Calculated properties

We ran DFT (PBEsol) on the band of the skeletal bend at N bonded to two C and Mo (mixed with the skeletal bend at Mo bonded to three N and O; torsion of CH3 bonded to N; one mode per cell) at the reacting site after the step O-H* + Mo(NMe2)4 → O-Mo(NMe2)3* + HNMe2 on OH-terminated α-cristobalite SiO2(101) with 4.9 single Si-OH groups per nm² (cell covering 1.6 square nanometres) (remark: not checked against measurements; the product may have lower forms; less sure, as it couples to atoms that were held; rough, from few k-points) and found that its infrared band strength per cell, summed over the two in-plane axes is 20 km/mol.